Calculated properties

| Crystal | System | Theory | Remark | Segregation energy ΔE_seg from a bulk Ru substitutional site (negative if bound) [eV] |
|---|---|---|---|---|
| Ag impurity at the (202̄1) symmetric tilt boundary with [12̄10] tilt axis in hexagonal close-packed Ru | substituting for Ru 2.4 Å from the boundary plane, one solute atom per 0.72 nm² | r2SCAN | this method missed its lab check | -0.19 |